Calculated properties

compound; symmetry; case; method; E_strain [meV/atom]; mean in-plane stress σ_∥ (positive = tensile) [GPa]
Pb2SnTiO6; Amm2; +1% biaxial strain in the (001) plane; PET-OMAD-S (machine-learned potential); 1.662; 2.025
half-Heusler ScNiBi; -; -2.4% (001) biaxial strain, out-of-plane dimension fixed; DFT (PBEsol); 18.98; -6.732
Bi2TeI; R-3m; biaxial ε_∥ = -3.6%, (0001) plane; PET-MAD-S 1.6+D3(BJ) (machine-learned potential); 14.87; -1.824
γ-TaNO; -; biaxial ε_∥ = +1%, (001) plane; PET-OMAD-S (machine-learned potential); 3.985; 4.718